Simulation summary

formula & space group & case & method & remark & result \\
\hline
beta-Si3N4 & P63/m & Re on Si's site, charge -1, atom: N with 2 Si at 1.68 to 1.69 Å and 1 Re at 1.90 Å, 1.9 Å from the defect & r2SCAN & - & ground-state Bader charge of N -2.00 e; Bader charge difference Δq of N (defective minus pristine crystal) 0.31 e \\
SiO₂(0001) (α-quartz, 9.7 geminal silanols/nm²) & - & N atom (in C12H31N4W; bonded to C and W; N-C 1.43 Å, N-W 1.76 Å) of reacted W(NtBu)2(NMe2)2 (turned into C12H31N4W (with H from the slab, on O)), surface coverage 0.70 nm⁻² & r2SCAN on r2SCAN+rVV10 geometries & other products may be lower & ground-state Bader charge of N -1.22 e; Bader charge of N with the core hole (hole charge included) -1.11 e; increase in the adsorbate's Bader electron population with the core hole (an overestimate of the charge transfer) 0.12 \\
wurtzite gallium nitride & P6₃mc & boron-hydrogen pair (B_{Ga}–Hᵢ), charge +1, atom: N with 1 H at 1.01 Å and 3 Ga at 1.94 to 1.95 Å, 1.0 Å from the defect & r2SCAN & - & ground-state Bader charge of N -1.48 e; Bader charge difference Δq of N (defective minus pristine crystal) 0.13 e \\
wurtzite aluminum nitride & - & silicon-vacancy pair (Si_{Al}–V_{N}), charge 0, atom: N with 1 Si at 1.85 Å and 3 Al at 1.91 to 1.93 Å, 1.8 Å from the defect & r2SCAN & the vacancy's electrons may be shared out unevenly & ground-state Bader charge of N -2.38 e; Bader charge difference Δq of N (defective minus pristine crystal) 0.02 e \\